[PET-OMAD-S (machine-learned potential)] CuSiAsTe in R3m (remark: without LO-TO splitting): highest zone-center phonon = 363 cm⁻¹
[PET-MAD-S 1.6 (machine-learned potential)] Rh3Ge2 in P-3m1, No. 164: lowest optical phonon at the zone centre (negative if imaginary) = 128.2 cm⁻¹
[PET-MAD-S 1.6 (machine-learned potential)] Ta2Mo2CN in P-3m1, No. 164: shear modulus (Hill average) = 68.39 GPa, Young's modulus (Hill average) = 187.4 GPa, elastic constant C11 = 312.5 GPa, elastic constant C12 = 152.9 GPa, elastic constant C13 = 222.5 GPa, elastic constant C33 = 410.8 GPa
[HSE06 hybrid DFT] In2Ga3AsBi4 in R3m, No. 160: formation energy = -0.05 eV per atom
[HSEsol] B2NP in P-4m2, No. 115, -1.2% (110) biaxial strain: computed smallest direct gap = 1.985 eV
[PET-OMAD-S (machine-learned potential)] As2Ga2AlSb5 in R3m, No. 160: volume = 30.5 Å³ per atom
[r2SCAN meta-GGA] AgMgInSe3 in Cm, No. 8 (remark: doubtful): hole mass (harmonic mean over directions) = 0.869 m_e
[DFT-LDA] B2 NiMn in Pm-3m, +1.5% uniaxial strain along [111]: magnetic moment = 2.15 μB per atom